1. Ag8 Au2 Mg1 (#12): r2SCAN interband ε2 (0.5 eV) 118, interband ε2 (0.75 eV) 39, interband ε2 (1 eV) 15, interband ε2 (1.25 eV) 7.3, interband ε2 (1.5 eV) 4.2, interband ε2 (2 eV) 1.9
2. B4 Cr1 Ti1 (#191): r2SCAN interband ε2 (3 eV) 15, interband ε2 (5 eV) 7.1